{"compound": "amorphous gallium zinc oxide with an atomic Ga:Zn ratio of 1:1", "system": "O atom (bonded to 3 Ga; 2.89 Å from the defect) at an O vacancy holding one H (charge +1; as H on metal; the missing O was bonded to 2 Ga and 1 Zn; nearest metals Ga at 1.8 Å, Zn at 2.0 Å, Ga at 2.8 Å, Ga at 3.5 Å and Ga at 3.6 Å)", "method": "r2SCAN", "remark": "not checked against measurements; a learned potential made the glass; without the cell's charged background, about 0.2 eV higher per unit of positive charge; with the core hole its sign may differ", "initial-state O 1s core-level binding energy shift relative to the O average in the defect-free film [eV]": 0.50, "change in the atom's initial-state O 1s binding energy on introducing the defect [eV]": 0.14}
{"compound": "Gd-doped polar orthorhombic HfO₂ (Pca2₁) with Gd on 6.25% of cation sites and charge-compensating vacancies on 1.56% of O sites", "system": "on a (111) polar-phase template at +3% epitaxial strain, in its own energetically favored orientation, one Hf₃₀Gd₂O₆₃ quasirandom configuration", "method": "r2SCAN", "remark": "not checked against measurements", "relative energy with respect to the ferroelectric Pca2_1 film [meV per formula unit]": 0.0}
{"compound": "amorphous Ga-Zn oxide (Ga:Zn = 2:1)", "system": "O atom (bonded to 2 Ga and 1 Zn at 1.83 to 1.92 Å), defect-free, quenched sample 4", "method": "r2SCAN", "remark": "such values missed their lab check; a learned potential made the glass", "¹⁷O quadrupolar coupling constant C_Q [MHz]": 3.07, "asymmetry parameter of the nuclear quadrupole interaction": 0.22}
{"compound": "gaseous Si(NSi2H6)", "system": "name: (disilylamido)silicon", "method": "G0W0@ωB97X-D3(BJ)//ωB97X-D3(BJ)", "remark": "not checked against measurements", "IE of occupied level 7, numbered from the top with degenerate levels merged [eV]": 13.8, "IE of occupied level 8, numbered from the top with degenerate levels merged [eV]": 13.9, "IE of occupied level 9, numbered from the top with degenerate levels merged [eV]": 15.5, "IE of occupied level 10, numbered from the top with degenerate levels merged [eV]": 15.8, "IE of occupied level 11, numbered from the top with degenerate levels merged [eV]": 18.1, "IE of occupied level 12, numbered from the top with degenerate levels merged [eV]": 18.7}
{"compound": "bixbyite indium sesquioxide", "system": "arsenic replacing oxygen (As_O), charge +2, spin 1/2, about C1 symmetry, nucleus: In with 5 O at 2.08 to 2.22 Å and 1 As at 2.70 Å, 2.7 Å from the atom with the most spin", "method": "HSE06", "remark": "this charge is never the stable one", "quadrupolar coupling constant C_Q of ¹¹⁵In [MHz]": 142, "nuclear quadrupole coupling asymmetry η": 0.44, "Voronoi atomic spin population ρ [electrons]": 0.031, "s contribution to the site's PAW-sphere spin magnetisation [electrons]": 0.002, "site-projected net spin of p character (PAW sphere) [electrons]": 0.008, "d-projected spin magnetization within the atom's PAW sphere [electrons]": 0.008}
{"compound": "a free-standing (001) film of 10 cation layers cut from α-PbO2-type (Pbcn) GeO2", "system": "indexed on a 4.3 × 5.3 × 4.8 Å cell, bare", "method": "r2SCAN on r2SCAN+rVV10 geometries", "remark": "not checked against measurements", "surface energy (mean of both faces) [J/m2]": 1.4}
{"compound": "reaction Ir(C2H4)2(Cp)* → Ir(C2H4)(Cp)* + C2H4* on Ir(211) precovered with 1.6 (Cp) per nm²", "system": "surface cell area 1.82 nm²", "method": "r2SCAN+rVV10//rev-vdW-DF2", "remark": "the same calculation in rev-vdW-DF2 missed its lab check on clean surfaces' barriers", "E_TS − E(gas-phase reactant) [eV]": -3.18}
{"compound": "a 2-atom Au cluster on monolayer MoSe2", "system": "lowest heaped or upright form", "method": "r2SCAN+rVV10", "closest Au···Au contact within the cluster [Å]": 2.48, "distance to the nearest surface Se atom [Å]": 2.39, "q_B(cluster) [e]": -0.19, "net spin magnetisation of the cluster by Hirshfeld partitioning [μ_B]": 0.0, "energy to detach the cluster from the support with its shape held frozen (positive if bound) [eV]": 1.45}
{"compound": "dissociation of adsorbed H₂ into 2 H adatoms on Rh(211) with CH₂CHCH₂ preadsorbed at 2.8 nm⁻²", "system": "surface cell area 1.07 nm²", "method": "optB88-vdW//rev-vdW-DF2", "remark": "not checked against measurements; an adsorbed state may be short-lived; it may split as it lands", "reaction energy with each species adsorbed separately [eV]": -0.47}
{"compound": "bare (100) face of diamond, reconstructed 2×1 with symmetric dimers", "system": "C atom (in CH3O; bonded to 3 H and O) of reacted MeOH (split into CH3O (on C) and H (on C)), adsorbate coverage of 0.99 per nm²", "method": "r2SCAN on r2SCAN+rVV10 geometries", "remark": "other products may be lower", "Bader atomic charge q(C) in the electronic ground state [e]": 0.47, "final-state Bader charge of C, including the core-hole charge [e]": -0.57, "increase in the adsorbate's Bader electron population with the core hole (an overestimate of the charge transfer)": 0.21}
{"compound": "hydroxylated (-111) face of monoclinic-phase HfO₂ with singly coordinated OH at 2.3 nm⁻² and bridging OH at 2.3 nm⁻²", "system": "band of the Hf-O stretch of OH bonded to two Hf (one mode per cell) at the reacting site after the step O-H* + MoOCl4 → O-MoOCl3* + HCl, cell area 1.3 nm²", "method": "r2SCAN+rVV10", "remark": "other bonds also changed, which the equation doesn't show; the product may have lower forms", "mean bond length ⟨r⟩ of the stretching bonds [Å]": 2.067, "longitudinal interatomic force constant (Cartesian IFC) of the bond [eV/Å²]": 9.3}
{"compound": "Sc/P co-doped tetragonal Hf₀.₅Zr₀.₅O₂ (P42/nmc) with 9.38% Sc and 9.38% P on the cation sites", "system": "cell and ions relaxed to zero stress, single Hf₁₃Zr₁₃Sc₃P₃O₆₄ SQS cell", "method": "r2SCAN+rVV10", "remark": "the tetragonal cell is distorted, and is tetragonal only on average", "effective number of nearest neighbors of P": 4.0, "mean P bond length [Å]": 1.561, "effective number of nearest neighbors of O": 2.8, "mean O bond length [Å]": 2.012}
{"compound": "hafnon (hafnium orthosilicate)", "system": "boron-titanium pair (B_Si–Ti_Hf), charge 0, spin 1/2, about Cs symmetry, nucleus: O with 1 Si at 1.64 Å, 1 Ti at 2.02 Å and 1 Hf at 2.31 Å, 2.84 Å from the atom with the most spin, mean of 2 alike", "method": "r2SCAN on HSE06 geometries", "remark": "a lower, rearranged state exists", "e²qQ/h for ¹⁷O [MHz]": -3.17, "Voronoi atomic spin population ρ [electrons]": 0.021}
{"compound": "amorphous indium gallium oxide with an atomic In:Ga ratio of 2:1", "system": "In atom (bonded to 5 O; 2.50 Å from the defect) at interstitial H (charge -1; as H on metal; nearest metals Ga at 1.5 Å, In at 2.5 Å, Ga at 2.6 Å, Ga at 3.1 Å and In at 3.4 Å)", "method": "r2SCAN", "remark": "such values missed their lab check, which had only other elements; a learned potential made the glass; usually not the lowest form at this charge; includes a lasting rearrangement of the glass", "indium-115 quadrupolar coupling C_Q [MHz]": 381, "asymmetry parameter of the nuclear quadrupole interaction": 0.37}
{"compound": "m-zirconium oxide", "system": "ruthenium replacing zirconium (Ru_Zr), charge +2, spin 1, about C1 symmetry, nucleus: Ru with 7 O at 1.84 to 2.15 Å, part of the defect and with the most spin", "method": "HSE06", "remark": "not checked against measurements; the ground state is unsure", "quadrupolar coupling constant of ruthenium-101 [MHz]": 111, "nuclear quadrupole coupling asymmetry η": 0.12}
{"compound": "NH₂O⁻-induced rupture of the Ge–H bond of GeH₃-H in aqueous media", "system": "3 extra explicit H2O, [etchant] = 1 M, direct route, no adduct", "method": "PBE0-D3(BJ)/SMD//B3LYP-D4", "remark": "this method missed its lab check", "reactant-complex free energy at 25 °C, referenced to the free reactants [kJ/mol]": 22.4, "ΔG(INT) relative to isolated reactants (bond cleaved, new group on central atom, T = 25 °C) [kJ/mol]": 114.5, "free energy of the hydrogen-transfer transition state TS2 with respect to the isolated reactants at 25 °C [kJ/mol]": 117.7, "G_rel of the product complex (25 °C, reference: infinitely separated reactants) [kJ/mol]": 25.7}
{"compound": "the reaction Zr(N(CH3)2)3* → Zr(N(CH3)2)2* + N(CH3)2* on Al-terminated D023-ZrAl3(110)", "method": "RPBE//rev-vdW-DF2", "activation energy (E_a) relative to the adsorbed reactant state [eV]": 0.95}
{"compound": "gallium(III) nitride", "system": "magnesium-manganese pair (Mg_Ga–Mn_Ga), charge -1, spin 2, about Cs symmetry, nucleus: Ga with 4 N at 1.92 to 1.96 Å, 3.21 Å from the atom with the most spin, mean of 2 alike", "method": "HSE06", "C_Q(⁶⁹Ga) [MHz]": -10.9, "nuclear quadrupole coupling asymmetry η": 0.16, "Voronoi atomic spin population ρ [electrons]": 0.007, "s contribution to the site's PAW-sphere spin magnetisation [electrons]": 0.002, "site-projected net spin of p character (PAW sphere) [electrons]": 0.003, "d-projected spin magnetization within the atom's PAW sphere [electrons]": 0.002}
{"compound": "initially bare TiN(100), then modified (added H: 11.2 per nm²)", "system": "recoil ejection of TiH from the surface, kick along the outward normal to the group TiH as a whole, which has 4 Ti-N and 1 Ti-H bonds to the surface and whose Ti lies 2.67 Å below the highest atom, 0.71 nm² cell at 0 K", "method": "r2SCAN molecular dynamics", "remark": "not checked against measurements; it passes close to another atom", "recoil energy at the ejection threshold [eV]": 8.63, "threshold recoil energy / frozen-atom removal energy": 1.09}
{"compound": "gaseous SiH2(NEt2)", "system": "name: (diethylamido)dihydridosilicon", "method": "binary-encounter-Bethe (BEB) theory on Hartree-Fock orbitals with an ωB97M-V threshold", "remark": "this method missed its lab check", "peak value of the total electron ionisation cross-section Q_ion [Å²]": 16.8}
{"compound": "RhF₆·CH₃C(O)OH adduct preceding gas-phase protolysis to Rh(CH₃C(O)O)F₅ and HF", "system": "multiplicity = 4", "method": "PW6B95-D3(BJ)//ωB97X-D3(BJ)", "remark": "not checked against measurements", "relative enthalpy at 298 K (vs. separated reactants) [kJ/mol]": -106.3}
{"compound": "gallium(III) arsenide", "system": "selenium-vacancy pair (Se_As–v_As), M_tot = 1 μ_B at q = +1, M_tot = 0 μ_B at q = 0", "method": "r2SCAN", "remark": "one charge is never the lowest (negative U)", "configuration coordinate displacement ΔQ for the +1/0 transition [amu^½ Å]": 10.53, "largest shift in atomic position between the relaxed +1 and 0 charge states [Å]": 0.85}
{"compound": "rearranged amorphous Si₃N₄ with F and NH", "system": "one impact of a neutral 5 eV H atom, normal-incidence trajectory, lateral offset 1.77 Å from H (0.7 Å above top) and 1.30 Å from N (at top), T = 0 K, depths from the top host atom (positive into the slab)", "method": "r2SCAN molecular dynamics", "remark": "one trajectory, not a mean; a learned potential made the glass", "instantaneous depth of the bombarding particle 12.4 fs into the trajectory [Å]": 0.37, "instantaneous depth of the bombarding particle 14.7 fs into the trajectory [Å]": 0.45, "instantaneous depth of the bombarding particle 19.4 fs into the trajectory [Å]": 0.30, "instantaneous depth of the bombarding particle 26 fs into the trajectory [Å]": -0.10, "instantaneous depth of the bombarding particle 33.1 fs into the trajectory [Å]": -1.04, "instantaneous depth of the bombarding particle 37.5 fs into the trajectory [Å]": -1.92}
{"compound": "amorphous In-Ga oxide (In:Ga = 1:1)", "system": "Ga atom (bonded to 5 O; 2.52 Å from the defect) at interstitial H (charge +1; as a hydroxyl; nearest metals In at 2.5 Å, Ga at 2.5 Å, Ga at 2.7 Å, Ga at 3.1 Å and Ga at 3.1 Å)", "method": "r2SCAN", "remark": "such values missed their lab check; a learned potential made the glass; includes a lasting rearrangement of the glass", "⁷¹Ga C_Q [MHz]": -13.3, "asymmetry parameter of the nuclear quadrupole interaction": 0.44}
{"compound": "single C adatom on one-layer MoTe₂", "method": "rev-vdW-DF2", "remark": "the same calculation in r2SCAN+rVV10 missed its lab check on barriers; the adatom is metastable, as it's lower once it enters or rearranges the surface; it may sink or react before it hops; assumes that the spin changes freely along the path", "adatom migration barrier for hopping in the most favorable direction [eV]": 1.819}
{"compound": "amorphous indium zinc oxide with an atomic In:Zn ratio of 1:1", "system": "Zn atom (bonded to 4 O; 2.64 Å from the defect) at interstitial H (charge -1; as a hydroxyl; nearest metals Zn at 2.4 Å, Zn at 2.5 Å, Zn at 2.6 Å, Zn at 2.8 Å and In at 3.3 Å)", "method": "HSE06 on r2SCAN geometries", "remark": "such values missed their lab check; a learned potential made the glass; it may ionize in a larger cell; metals trap two of the electrons, and in HSE06 such forms are almost never as stable as charge +1; the sign means little, as η is near 1", "electric quadrupole interaction constant C_Q(⁶⁷Zn) [MHz]": 13.9}
{"compound": "aqueous species Fe(C₄H₁₄N₃)(OH)(H₂O)₃³⁺", "system": "octahedral, sextet, ligand bound by 2 amine N, protonated at amine N; ligand, in any protonation state: diethylenetriamine", "method": "ωB97M-V/SMD//B3LYP-D4 with no outer waters", "min. WBO(Fe–N_amine)": 0.24, "max Fe–N(amine, ligand) WBI": 0.28, "WBI of the Fe–O(hydroxide) bond": 0.56, "Fe–O_w Wiberg bond index (min)": 0.19, "maximum iron–water bond order (Wiberg)": 0.22}
{"compound": "a free-standing (011) film of 8 cation layers cut from polar orthorhombic (Pca21) Hf0.5Zr0.5O2", "system": "polar axis c, Hf and Zr in alternate planes, with 3 × (O added as a peroxide) on each face per 37 Å² cell", "method": "r2SCAN+rVV10", "remark": "not checked against measurements", "mean Bader charge of the cations in cation layer 1 from the face the polarization points toward [e]": 2.60, "mean Bader charge of the cations in cation layer 2 from the face the polarization points toward [e]": 2.67, "mean Bader charge of the cations in cation layer 3 from the face the polarization points toward [e]": 2.66, "mean Bader charge of the cations in cation layer 4 from the face the polarization points toward [e]": 2.67, "mean Bader charge of the cations in cation layer 5 from the face the polarization points toward [e]": 2.67, "mean Bader charge of the cations in cation layer 6 from the face the polarization points toward [e]": 2.67}
{"compound": "Zr(CH₃)₃Cl + Al(CH₃)₃ → Zr(CH₃)₄ + Al(CH₃)₂Cl (gas-phase ligand exchange)", "method": "CCSD(T)//ωB97X-D3(BJ)", "remark": "not checked against measurements", "molar reaction enthalpy Δ_rH at T = 298 K [kJ/mol]": 44.3}
{"compound": "(100) surface of β-ZrF₄", "system": "reaction Zr(tfac)2* + 2 F* → Zr vacancy + ZrF2(tfac)2(g) (tfac = trifluoroacetylacetonate) at a top Zr atom (originally bonded to 6 F), 1.54 nm² surface cell", "method": "ωB97M-V//r2SCAN+rVV10", "remark": "not checked against measurements; a state may be metastable; crowded by its periodic images", "desorption energy of the etching product [eV]": 4.11}
{"compound": "antipolar orthorhombic (Pbca) Hf0.5Zr0.5O2 with Y on 12.5% of the cation sites and W on 6.25% of the cation sites", "system": "stress-free, one quasi-random Hf13Zr13Y4W2O64 cell", "method": "HSE06 on r2SCAN+rVV10 geometries", "remark": "not checked against measurements", "computed E_g (counting any defect levels) [eV]": 3.8}
{"compound": "moly disilicide", "space_group": "I4/mmm, no. 139", "system": "S bound to the Si vacancy, S with 5 Mo and 9 Si neighbors, including Si vacancy formation, chemical potentials from gaseous S₂ for S and the pure element for Si", "method": "r2SCAN", "remark": "not checked against measurements; vacancy energies converge slowly with the cell's size in this crystal", "dissolution energy neglecting zero-point vibrations [eV]": 1.02, "heat of solution with zero-point correction [eV]": 1.05}